First-principles data

KTlC₂O₆ [R3̄] by r2SCAN => E_onset (α = 10 μm⁻¹) 3.489 eV, R at 589 nm 9.612 %, refractive index n (λ = 589 nm) 1.899, extinction coefficient at 589 nm 0.000, refractive index n (λ = 193 nm) 1.557, extinction coefficient at 193 nm 0.123
H₄CrO₂I₂ [Pmna], under 2.5 GPa pressure by r²SCAN+rVV10 => E_onset (α = 10 μm⁻¹) 3.520 eV, R at 589 nm 12.91 %, refractive index n (λ = 589 nm) 2.121, extinction coefficient at 589 nm 0.041, refractive index n (λ = 193 nm) 2.315, extinction coefficient at 193 nm 0.819
Ba₂OTe [P4/nmm], biaxially strained by -2% in the (001) plane by rSCAN => E_onset (α = 10 μm⁻¹) 3.214 eV, R at 589 nm 18.27 %, refractive index n (λ = 589 nm) 2.493, extinction coefficient at 589 nm 0.004, refractive index n (λ = 193 nm) 2.012, extinction coefficient at 193 nm 1.646
Ca2SnSe4 [Cmmm] by HLE17 => E_onset (α = 10 μm⁻¹) 2.200 eV, R at 589 nm 21.68 %, refractive index n (λ = 589 nm) 2.653, extinction coefficient at 589 nm 0.453, refractive index n (λ = 193 nm) 2.071, extinction coefficient at 193 nm 2.414